| compound | space group | theory | result |
|---|---|---|---|
| GdNpO6Ra2 | Fm-3m | r²SCAN shifted to the HSE06 gap | E_onset (direct absorption, α = 10/μm) 5.25 eV; direct absorption coefficient at 589 nm 0.00 per μm; theoretical maximum power conversion efficiency of a 0.5 μm thick solar cell from direct absorption 1.1 % |
| FeO6Sr2Ta | Fm-3m | r²SCAN+U shifted to the HSE06 gap | E_onset (direct absorption, α = 10/μm) 4.41 eV; direct absorption coefficient at 589 nm 0.00 per μm; theoretical maximum power conversion efficiency of a 0.5 μm thick solar cell from direct absorption 0.4 % |
| LiSr4B3N6 | Im-3m | r²SCAN shifted to the HSE06 gap | E_onset (direct absorption, α = 10/μm) 4.73 eV; direct absorption coefficient at 589 nm 0.00 per μm; theoretical maximum power conversion efficiency of a 0.5 μm thick solar cell from direct absorption 0.0 % |
| O8SnZr3 | P-43m | r²SCAN shifted to the HSE06 gap | E_onset (direct absorption, α = 10/μm) 5.98 eV; direct absorption coefficient at 589 nm 0.00 per μm; theoretical maximum power conversion efficiency of a 0.5 μm thick solar cell from direct absorption 0.0 % |
| B3H12Sc | Fm-3c | r²SCAN shifted to the HSE06 gap | E_onset (direct absorption, α = 10/μm) 5.10 eV; direct absorption coefficient at 589 nm 0.00 per μm; theoretical maximum power conversion efficiency of a 0.5 μm thick solar cell from direct absorption 0.0 % |
| AlH2Na | Pm | r²SCAN shifted to the HSE06 gap | E_onset (direct absorption, α = 10/μm) 1.98 eV; theoretical maximum power conversion efficiency of a 0.5 μm thick solar cell from direct absorption 15.6 % |
| O6TeThTl2 | Fm-3m | r²SCAN shifted to the HSE06 gap | E_onset (direct absorption, α = 10/μm) 4.83 eV; direct absorption coefficient at 589 nm 0.00 per μm; theoretical maximum power conversion efficiency of a 0.5 μm thick solar cell from direct absorption 1.7 % |
| CaMoO6RaSr | F-43m | r²SCAN shifted to the HSE06 gap | E_onset (direct absorption, α = 10/μm) 3.99 eV; direct absorption coefficient at 589 nm 0.00 per μm; theoretical maximum power conversion efficiency of a 0.5 μm thick solar cell from direct absorption 0.4 % |
| CeO8Th3 | Pm-3m | r²SCAN shifted to the HSE06 gap | E_onset (direct absorption, α = 10/μm) 3.73 eV; direct absorption coefficient at 589 nm 0.00 per μm; theoretical maximum power conversion efficiency of a 0.5 μm thick solar cell from direct absorption 0.9 % |
| K2MnF6 | Fm-3m | r²SCAN+U shifted to the HSE06 gap | E_onset (direct absorption, α = 10/μm) 6.64 eV; direct absorption coefficient at 589 nm 0.00 per μm; theoretical maximum power conversion efficiency of a 0.5 μm thick solar cell from direct absorption 0.0 % |
| I8Na6Sn | Fm-3m | r²SCAN+rVV10 shifted to the HSE06 gap | E_onset (direct absorption, α = 10/μm) 3.67 eV; direct absorption coefficient at 589 nm 0.00 per μm; theoretical maximum power conversion efficiency of a 0.5 μm thick solar cell from direct absorption 0.9 % |
| rock-salt SrO | Fm-3m | r²SCAN shifted to the HSE06 gap | E_onset (direct absorption, α = 10/μm) 5.20 eV; direct absorption coefficient at 589 nm 0.00 per μm; theoretical maximum power conversion efficiency of a 0.5 μm thick solar cell from direct absorption 0.0 % |